HSE06+SOC predicts that holes in CdZnSeS (space group P3m1) has a Seebeck coefficient at 600 K (doping 1e+18 per cm³) of 599 μV/K, a Seebeck coefficient at 600 K (doping 1e+19 per cm³) of 404 μV/K, a Seebeck coefficient at 600 K (doping 1e+20 per cm³) of 225 μV/K and a Seebeck coefficient at 600 K (doping 1e+21 per cm³) of 94 μV/K. HSE06+SOC predicts that holes in La3Zn3Ge2SbO14 (space group P321) (remark: The holes are so heavy that they may hop rather than move in bands, which the calculation assumes) has a Seebeck coefficient at 600 K (doping 1e+18 per cm³) of 820 μV/K, a Seebeck coefficient at 600 K (doping 1e+19 per cm³) of 622 μV/K, a Seebeck coefficient at 600 K (doping 1e+20 per cm³) of 423 μV/K and a Seebeck coefficient at 600 K (doping 1e+21 per cm³) of 223 μV/K. r2SCAN+SOC predicts that electron carriers in SbO(AsO<sub>4</sub>) (space group C2/c) has a Seebeck coefficient at 600 K (doping 1e+18 per cm³) of -478 μV/K, a Seebeck coefficient at 600 K (doping 1e+19 per cm³) of -283 μV/K and a Seebeck coefficient at 600 K (doping 1e+20 per cm³) of -114 μV/K. HSE06+SOC predicts that p-type transport in Sr<sub>6</sub>GeO<sub>8</sub> (space group Fm-3m) has a Seebeck coefficient at 600 K (doping 1e+18 per cm³) of 772 μV/K, a Seebeck coefficient at 600 K (doping 1e+19 per cm³) of 573 μV/K, a Seebeck coefficient at 600 K (doping 1e+20 per cm³) of 375 μV/K and a Seebeck coefficient at 600 K (doping 1e+21 per cm³) of 178 μV/K. HSE06+SOC predicts that p-type transport in Nb<sub>2</sub>Ir<sub>2</sub>InSb (space group I-42d) has a Seebeck coefficient at 600 K (doping 1e+18 per cm³) of 560 μV/K, a Seebeck coefficient at 600 K (doping 1e+19 per cm³) of 364 μV/K, a Seebeck coefficient at 600 K (doping 1e+20 per cm³) of 185 μV/K and a Seebeck coefficient at 600 K (doping 1e+21 per cm³) of 96 μV/K. HSE06+SOC gives electrons in Rb2NiF6 (space group Fm-3m) a Seebeck coefficient at 600 K (doping 1e+18 per cm³) of -798 μV/K, a Seebeck coefficient at 600 K (doping 1e+19 per cm³) of -599 μV/K, a Seebeck coefficient at 600 K (doping 1e+20 per cm³) of -401 μV/K and a Seebeck coefficient at 600 K (doping 1e+21 per cm³) of -204 μV/K. r2SCAN+SOC predicts that electrons in ZnGeAsP (space group Cc) has a Seebeck coefficient at 600 K (doping 1e+18 per cm³) of -572 μV/K, a Seebeck coefficient at 600 K (doping 1e+19 per cm³) of -377 μV/K, a Seebeck coefficient at 600 K (doping 1e+20 per cm³) of -207 μV/K and a Seebeck coefficient at 600 K (doping 1e+21 per cm³) of -91 μV/K. HSE06+SOC predicts that electrons in AgZnInTe3 (space group Cm) has a Seebeck coefficient at 600 K (doping 1e+18 per cm³) of -294 μV/K, a Seebeck coefficient at 600 K (doping 1e+19 per cm³) of -131 μV/K and a Seebeck coefficient at 600 K (doping 1e+20 per cm³) of -89 μV/K. r2SCAN+SOC gives conduction-band electrons in C7H7CaNO6 (space group C2/c, #15) (remark: The electrons are so heavy that they may hop rather than move in bands, which the calculation assumes) a Seebeck coefficient at 600 K (doping 1e+18 per cm³) of -772 μV/K, a Seebeck coefficient at 600 K (doping 1e+19 per cm³) of -574 μV/K, a Seebeck coefficient at 600 K (doping 1e+20 per cm³) of -375 μV/K and a Seebeck coefficient at 600 K (doping 1e+21 per cm³) of -177 μV/K. HSE06+SOC gives electrons in Ge2P2S6 (space group Pc) a Seebeck coefficient at 600 K (doping 1e+18 per cm³) of -614 μV/K, a Seebeck coefficient at 600 K (doping 1e+19 per cm³) of -416 μV/K, a Seebeck coefficient at 600 K (doping 1e+20 per cm³) of -223 μV/K and a Seebeck coefficient at 600 K (doping 1e+21 per cm³) of -67 μV/K. HSE06+SOC gives p-type transport in NH<sub>4</sub>Be<sub>2</sub>(BO<sub>3</sub>)F<sub>2</sub> (space group R3) a Seebeck coefficient at 600 K (doping 1e+18 per cm³) of 788 μV/K, a Seebeck coefficient at 600 K (doping 1e+19 per cm³) of 590 μV/K, a Seebeck coefficient at 600 K (doping 1e+20 per cm³) of 392 μV/K and a Seebeck coefficient at 600 K (doping 1e+21 per cm³) of 196 μV/K. HSE predicts that electron carriers in SmAlGe (space group I4<sub>1</sub>md) has a Seebeck coefficient at 600 K (doping 1e+18 per cm³) of 6 μV/K, a Seebeck coefficient at 600 K (doping 1e+19 per cm³) of 2 μV/K, a Seebeck coefficient at 600 K (doping 1e+20 per cm³) of -37 μV/K and a Seebeck coefficient at 600 K (doping 1e+21 per cm³) of -90 μV/K.